DFT (r2SCAN) gives Al1 Mg1 N2 Ti4 (space group #187) an unsigned quadrupole coupling constant (QCC) of Al of 15.1 MHz, a highest-frequency Al NQR line of 4.52 MHz, an electric field gradient V$_{zz}$ at N of 0.08 ×10²¹ V/m², a η$_{Q}$(N) of 0.00, an unsigned quadrupole coupling constant (QCC) of N of 0.040 MHz and a highest-frequency N NQR line of 0.030 MHz.

r2SCAN+rVV10 predicts that Ba1 Cl6 Na1 Y1 (space group #163) has an unsigned quadrupole coupling constant (QCC) of Ba of 2.15 MHz, a highest-frequency Ba NQR line of 1.08 MHz, an electric field gradient V$_{zz}$ at Y of 0.009 ×10²¹ V/m², a η$_{Q}$(Y) of 0.00, an electric field gradient V$_{zz}$ at Cl of 3.78 ×10²¹ V/m² and a η$_{Q}$(Cl) of 0.64.

DFT (r2SCAN) predicts that Al1 Pd4 Sn2 Sr1 (space group #166) has an unsigned quadrupole coupling constant (QCC) of Al of 3.13 MHz, a highest-frequency Al NQR line of 0.938 MHz, an electric field gradient V$_{zz}$ at Sn of 6.96 ×10²¹ V/m² and a η$_{Q}$(Sn) of 0.00.

DFT (r2SCAN) gives Ni3 Si1 Ta2 (space group #166) an unsigned quadrupole coupling constant (QCC) of Ni of 7.25 MHz, a highest-frequency Ni NQR line of 3.65 MHz, an electric field gradient V$_{zz}$ at Si of -0.45 ×10²¹ V/m² and a η$_{Q}$(Si) of 0.00.

DFT (r2SCAN) gives Ti6IrIn (space group Pm-3) an unsigned quadrupole coupling constant (QCC) of In of 8.34 MHz and a highest-frequency In NQR line of 1.39 MHz.

DFT (r2SCAN) predicts that N1 Nb3 Zn1 (space group #63) has an unsigned quadrupole coupling constant (QCC) of N of 0.637 MHz and a highest-frequency N NQR line of 0.556 MHz.

DFT (r2SCAN) gives Ba2 Ir3 Pd1 Sn4 (space group #115) an unsigned quadrupole coupling constant (QCC) of Pd of 162 MHz and a highest-frequency Pd NQR line of 48.5 MHz.

r2SCAN+U+rVV10 predicts that Cl6 Cs1 In2 V1 (space group #14) has an unsigned quadrupole coupling constant (QCC) of In of 64.2 MHz, a highest-frequency In NQR line of 10.4 MHz, an electric field gradient V$_{zz}$ at V of -7.03 ×10²¹ V/m², a η$_{Q}$(V) of 0.60, an unsigned quadrupole coupling constant (QCC) of V of 8.84 MHz and a highest-frequency V NQR line of 1.82 MHz.

DFT (r2SCAN) predicts that F5 Na1 Nb1 O1 Rb2 (space group #107) has an unsigned quadrupole coupling constant (QCC) of Na of 0.776 MHz, a highest-frequency Na NQR line of 0.388 MHz, an electric field gradient V$_{zz}$ at Nb of -0.81 ×10²¹ V/m², a η$_{Q}$(Nb) of 0.00, an unsigned quadrupole coupling constant (QCC) of Nb of 6.27 MHz and a highest-frequency Nb NQR line of 1.05 MHz.

r2SCAN+rVV10 gives Cl8 K1 Sc1 Sn2 (space group #2) an unsigned quadrupole coupling constant (QCC) of Sc of 12.3 MHz, a highest-frequency Sc NQR line of 2.51 MHz, an electric field gradient V$_{zz}$ at Sn of -14.3 ×10²¹ V/m² and a η$_{Q}$(Sn) of 0.33.

r2SCAN+U predicts that Bi2 O6 V1 Zn1 (space group #8) has an unsigned quadrupole coupling constant (QCC) of Zn of 14.9 MHz, a highest-frequency Zn NQR line of 4.43 MHz, an electric field gradient V$_{zz}$ at V of 10.0 ×10²¹ V/m², a η$_{Q}$(V) of 0.03, an unsigned quadrupole coupling constant (QCC) of V of 12.6 MHz and a highest-frequency V NQR line of 2.69 MHz.

r2SCAN+rVV10 predicts that Gd1 I1 O4 (space group #29) has an unsigned quadrupole coupling constant (QCC) of I of 948 MHz and a highest-frequency I NQR line of 283 MHz.

r2SCAN+U predicts that Cr1 O2 Pt1 (space group #166) has an unsigned quadrupole coupling constant (QCC) of O of 3.96 MHz and a highest-frequency O NQR line of 1.19 MHz.

DFT (r2SCAN) gives BaTcH9 (space group P63/mmc) an unsigned quadrupole coupling constant (QCC) of Tc of 4.97 MHz and a highest-frequency Tc NQR line of 0.828 MHz.

r2SCAN+rVV10 predicts that Bi1 Ca4 N1 Se1 (space group #63) has an unsigned quadrupole coupling constant (QCC) of N of 0.841 MHz, a highest-frequency N NQR line of 0.631 MHz, an electric field gradient V$_{zz}$ at Se of -3.08 ×10²¹ V/m² and a η$_{Q}$(Se) of 0.34.

r2SCAN+U gives Cl1 Mn1 O3 Sr2 (space group #129) an unsigned quadrupole coupling constant (QCC) of Cl of 0.466 MHz and a highest-frequency Cl NQR line of 0.233 MHz.